Simulation summary

the Fe-Pt-Al compound Fe2PtAl3 in P4/mmm, tetragonal was studied in r2SCAN, where its density of states N(E) averaged over approximately E_F ± 0.4 eV equals 0.727 states/eV per atom, its degree of spin polarisation around E_F equals -12.72 % and its maximum site-projected spin moment equals 0.091 Bohr magnetons. the Hf-Fe-In compound Hf3Fe2In in P4/mmm, tetragonal was studied in LDA, where its density of states N(E) averaged over approximately E_F ± 0.4 eV equals 0.707 states/eV per atom. Ti2RuNiSb2 in I-42d was studied in TASK, where its conduction-band effective mass equals 0.98 mₑ. the V-W-Ni compound V2WNi in P4/mmm, tetragonal was studied in r2SCAN+rVV10, where its cell volume per atom equals 13.1 Å^3/atom. Al7N4P3 in Cm, monoclinic was studied in HSE06, where its calculated maximum bandgap in the neighbourhood of the Fermi energy equals 1.320 eV and its calculated energy of the lowest unoccupied state relative to the highest occupied state equals 1.320 eV. Within r2SCAN, potassium ruthenium oxide (KRuO3) in R-3, rhombohedral is found to have a density of states N(E) averaged over approximately E_F ± 0.4 eV of 0.371 states/eV per atom. Within r2SCAN, a neutral V_S center in Y2SSe2 in Cmcm, orthorhombic (30-atom simulation cell, with respect to the elemental phases) is found to have an E_form of 4.73 eV. the Sr-Pt-In-Sn compound Sr2Pt2InSn3 in Cm, monoclinic was studied in PBEsol, where its formation enthalpy equals -0.76 eV/atom. A Sb_Se center (site 1 of 2) in beryllium cadmium selenide (BeCdSe2) in Pna2_1, orthorhombic (1 in every 16 substituted) was studied in r2SCAN+D3(BJ)-ATM, where its calculated maximum bandgap in the neighbourhood of the Fermi energy equals 1.391 eV and its calculated energy of the lowest unoccupied state relative to the highest occupied state equals 0.319 eV. The (010) surface of In2AlN2P in Imm2 (5.0 Å film) was studied in PBEsol, where its average nearest-neighbor distance ⟨d_NN⟩ equals 2.192 Å, its film thickness t from the outermost nuclear positions equals 3.715 Å and its minimum interatomic distance equals 1.967 Å. Within r2SCAN+D3(BJ), niobium molybdenum vanadium sulfide (Nb2MoVS8) in P-6m2, hexagonal is found to have a density of states N(E) averaged over approximately E_F ± 0.4 eV of 0.280 states/eV per atom, a degree of spin polarisation around E_F of -36.09 % and a maximum site-projected spin moment of 1.003 Bohr magnetons. Within r2SCAN, the (110) surface of Ag3Cu7 in P4/mmm (6.0 Å film) (remark: doubtful) is found to have a density of states N(E) averaged over approximately E_F ± 0.2 eV of 0.407 states/eV per atom. hafnium niobium telluride (HfNb2Te6) in C2/m, monoclinic was studied in r2SCAN+D3(BJ), where its density of states N(E) averaged over approximately E_F ± 0.4 eV equals 0.529 states/eV per atom. Within PBEsol, the (100) surface of Nb5Au in Cmmm (4.6 Å film) is found to have a workfunction of 4.38 eV. The (100) surface of SrMgAu5 in I-4m2 (10.7 Å film) was studied in PBEsol, where its workfunction equals 4.44 eV. Within TM, MoWFe4Pt6 in I4/mmm is found to have a density of states N(E) averaged over approximately E_F ± 0.4 eV of 0.688 states/eV per atom, a degree of spin polarisation around E_F of -23.22 % and a maximum site-projected spin moment of 3.036 Bohr magnetons.